DFT-HSE06 run on Hf2ZrSe4S2 [Cm, No. 8] (remark: doubtful: it includes the strain energy of another functional's geometry) finished: ΔE_mix vs. Cm Hf2ZrS6 and Cm Hf2ZrSe6 = 4.021 meV/atom